Computed values

zinc-blende SiGe (F-43m), Au migration by the interstitial mechanism, an ordered alloy, path: the lowest for long-range travel, charge +1 / DFT-HSE06 (remark: a rival form or path lies close; not checked against measurements) / lowest principal value of the saddle's elastic dipole less the ground state's orientation average (positive if it expands the crystal): -2.5 eV / middle principal value of the saddle's elastic dipole less the ground state's orientation average (positive if it expands the crystal): -1.6 eV / highest principal value of the saddle's elastic dipole less the ground state's orientation average (positive if it expands the crystal): -0.7 eV
α-cristobalite SiO2(101) with 4.9 single silanols per nm², etch step (*O)2GeF2 + HCl(g) → (*O)GeClF2 + *OH (HCl breaking the Ge-O back bond; once the site has reacted with 1 HF; Ge in place of the reacting Si atom), 1.63 nm² cell / r²SCAN+rVV10 (remark: not checked against measurements) / adsorption energy before reaction (negative if bound): -0.44 eV / reaction energy (from the separated reactants to the product): -0.48 eV